Computed values

We ran PBEsol on Pb2SnTiO6 [No. 107] and found that its lowest optical phonon at the zone centre (negative if imaginary) is -70.28 cm⁻¹, its mean electronic relative permittivity is 6.838, its long-wavelength refractive index (mean over directions) is 2.615 and its birefringence (extraordinary less ordinary index) is -0.036.